DFT results

Formula	Case	Theory	Remark	Result
otherwise bare Si(001)-2×1	band of the bend of GeH bonded to three Si (4 modes per cell) at the reacting site before the step H* + H* → H2(g) (at neighbouring atoms of two dimers in one row (Ge-H and Ge-H)), supercell cross-section 2.4 nm²	rev-vdW-DF2	-	harmonic wavenumber (intensity-weighted mean) 538 cm-1
amorphous SiO2 surface model (OH coverage = 4.1 nm⁻²)	band of the bend of OH bonded to Si (mixed with the Si-O stretch of OH bonded to Si; motion of the slab's own bonds; the lower in wavenumber of 2 such; one mode per cell) at the reacting site before the step O-H* + SiHCl3 → O-SiHCl2* + HCl, supercell cross-section 1.5 nm²	DFT-PBEsol	such values missed their lab check in r2SCAN+rVV10; one small patch, and a learned potential made the glass; less sure, as it couples to atoms that were held	harmonic wavenumber 812 cm-1